r2SCAN meta-GGA run on Mn1 Pt6 Zn5 (Cmmm, No. 65), point defect V_Zn⁰, Zn-rich finished: defect formation enthalpy ΔHf = 1.81 eV